Q: What does HSE06 hybrid DFT give for Ge adatom on a freestanding 2H-MoSe2 monolayer (remark: such sites, shapes and spins missed their lab check)?
A: The total spin moment, charge state +2 is 0.0 μB, the nearest-neighbor Ge–Se distance in charge state +2 is 2.52 Å, the vertical height of Ge above the outermost atomic layer of the monolayer, charge state +2 is 1.52 Å, the net Bader charge of Ge in the +2 charge state is 0.87 e, the total spin moment, charge state +1 is 1 μB and the nearest-neighbor Ge–Se distance in charge state +1 is 2.56 Å.